DFT-r2SCAN predicts that a Ga atom (bonded to 5 O; 2.46 Å from the defect) at interstitial H (charge -1; as a hydroxyl; nearest metals Ga at 2.5 Å, In at 2.6 Å, In at 2.7 Å, Ga at 2.8 Å and In at 3.1 Å) in amorphous mixed oxide of indium, gallium and zinc in the atomic proportions 4:1:1 (remark: such values missed their lab check; a learned potential made the glass; metals trap two of the electrons, and in HSE06 such forms are almost never as stable as charge +1; includes a lasting rearrangement of the glass; the sign means little, as η is near 1) has a ⁷¹Ga QCC (C_Q) of -9.6 MHz and an electric field gradient asymmetry parameter of 0.99.
DFT-HSE06 predicts that a stack of HfO2 on In-terminated InAs(001) (interface 2, the lower cation-terminated (001) face of InAs against HfO2) (remark: one small model of the interface; this method missed its lab check) has a VBO (VBM of InAs minus VBM of amorphous HfO2) of 2.16 eV and a conduction band step going from InAs up to amorphous HfO2 of 3.15 eV.
DD-PBE0 on HSE06 geometries gives an iron-on-indium substitution (FeIn) in c-In2O3 (charge +2, spin 3/2, on the In site with 6 O at a mean 2.18 Å, about S6 symmetry, nucleus: In with 6 O at 2.10 to 2.33 Å, 3.33 Å from the atom with the most spin, mean of 6 alike) (remark: the sign means little, as η is near 1) a NQCC of ¹¹⁵In of 178 MHz.
DFT-HSE06 gives La-substituted wurtzite Al0.83Sc0.17N (2.08% cation-site substitution) (unstressed single-domain crystal, disorder represented by a single Al39Sc8LaN48 quasirandom cell) (remark: the same calculation in r2SCAN+rVV10 missed its lab check) a piezoelectric coefficient d33 of 10.8 pm/V, a piezoelectric coefficient d31 of -4.2 pm/V, a piezoelectric coefficient d15 of -3.4 pm/V and an effective piezoelectric coefficient d33,f of a clamped film along c of 7.05 pm/V.
r²SCAN+rVV10 on rescaled rev-vdW-DF2 geometries predicts that substitutional C at the Si site 0.4 Å below the Sc-terminated ScSi(010) surface (axes c < a < b) (remark: the same calculation in rev-vdW-DF2 missed its lab check on pure metals) has a ΔE for host + CH4(g) → host with C in place of one Si + 2 H2(g) + Si(s) of 3.50 eV.
transition-state theory on rev-vdW-DF2//r²SCAN+rVV10 gives the reaction O-H* + SiMe2(nBu)(NMe2) → O-SiMe2(nBu)* + HNMe2 (SiMe2(nBu)(NMe2) = butyl(dimethylamino)dimethylsilane) on methylated amorphous SiO2 (a model of SiOCH), with 2.8 Si-CH3 and 1.4 OH per nm² (1.45 nm² cell, gas at 10 Pa) (remark: this method missed its lab check on sticking probabilities; one patch of a glass that a learned potential made; the slab may have a lower form) a base-10 logarithm of the per-site net rate in s⁻¹ at 150 °C, assuming no competing reactions of -0.1, a base-10 logarithm of the per-site net rate in s⁻¹ at 250 °C, assuming no competing reactions of -0.8, a base-10 logarithm of the per-site net rate in s⁻¹ at 350 °C, assuming no competing reactions of -1.3 and a base-10 logarithm of the per-site net rate in s⁻¹ at 450 °C, assuming no competing reactions of -1.6.
B2GP-PLYP-D3(BJ)//ωB97X-D3(BJ) predicts that the gas-phase dissociation WOF4(OMe2) → WF4(OMe2) + O (remark: not checked against measurements) has a bond strength (BDE, 0 K) of 7.65 eV.
optB88-vdW//rev-vdW-DF2 predicts that CH3NH(ads) → CH3(ads) + NH(ads) on γ-TiAl(110) with Al termination (remark: the same calculation in rev-vdW-DF2 missed its lab check) has an activation barrier relative to the adsorbed reactant of 1.69 eV.
HSE06-D3(BJ)//r²SCAN+rVV10 gives the reaction Hf(CH3)* + F* + Al(CH3)3(g) → Hf(CH3)2* + AlF(CH3)2(g) at the added Hf atom (originally bonded to 6 F) on HfF4(100) with one added HfF4 unit (1.52 nm² cell) (remark: not checked against measurements) a reaction energy of the ligand's uptake of 0.42 eV.
r²SCAN on r²SCAN+rVV10 geometries gives a surface O atom (bonded to 2 Al, and to B of the adsorbate; 2.0 Å below the adsorbate-free surface's top heavy atom) beside intact adsorbed BF3 on amorphous Al2O3 with 7.2 F per nm² (coverage 0.90 per nm²) (remark: one small patch, and a learned potential made the glass; the surface is metastable, as it has a lower form; a bond of the surface opens) a ground-state QTAIM charge of O of -1.64 e and an O Bader charge (core-hole state, incl. hole charge) of -0.93 e.
ωB97M(2)//PBE0-D3(BJ) predicts that the gas-phase reaction LaI3 → LaI2 + I (remark: not checked against measurements) has an enthalpy of bond dissociation at 298 K of 379.2 kJ mol⁻¹.
r²SCAN with HSE06 band edges predicts that an interstitial cobalt atom (Co_i) in ZrO2 (P4_2/nmc, tetragonal) (chemical potentials referenced to the elemental phases) (remark: a lower state may be missing; not checked against measurements) has a ΔH_f (E_F = E_VBM + E_g/2) of 2.05 eV and a favored charge state for the Fermi level at the gap center of 2 e.
r²SCAN on r²SCAN+rVV10 geometries predicts that a Si atom (in Cl4H2NSi2; bonded to 3 Cl and Si) of the adsorbed product of the step N-Si(SiCl3)Cl2* + NH3 → N-Si(SiCl3)Cl(NH2)* + HCl (earlier: Si2Cl6 binds at N-H and loses Cl as HCl; SiCl3 = trichlorosilyl) on (0001) face of beta-Si3N4 bearing 6.0 NH2 and 6.0 NH species per square nanometre (adsorbate coverage of 0.67 per nm²) (remark: the product may have lower forms) has a ground-state QTAIM charge of Si of 1.81 e, a Si Bader charge (core-hole state, incl. hole charge) of 1.31 e and a Bader electron gain ΔN of the adsorbate in response to core ionization (overestimates the transferred charge) of 0.13.
PBE0-D3(BJ)/SMD//B3LYP-D4 with no outer waters gives the solution-phase equilibrium H2PO4⁻ + [Ru(H2PO4)(H2O)5]²⁺ ⇌ [Ru(H2PO4)2(H2O)4]⁺ + H2O (solvent: water) (ligand, in any protonation state: phosphate) (remark: the same calculation in ωB97M-V/SMD missed its lab check; the method's mean absolute error on like measurements is 8.8 log units) a log K for binding at 25 °C of 11.9.
r²SCAN with semicore states predicts that an O atom (bonded to 1 In, 1 Ga and 2 Zn at 1.88 to 2.35 Å) in amorphous mixed oxide of indium, gallium and zinc in the atomic proportions 3:1:2 (non-defective cell, melt-quench realization 7) (remark: such values missed their lab check; a learned potential made the glass) has a C_Q(¹⁷O) of 3.14 MHz.
rev-vdW-DF2 gives 1,3-dimethylimidazol-2-ylidene adsorbed on bare Co(0001) (not dissociated, surface concentration 1.19E14 cm-2) a closest bonding distance of adsorbate C to surface Co of 1.95 angstrom.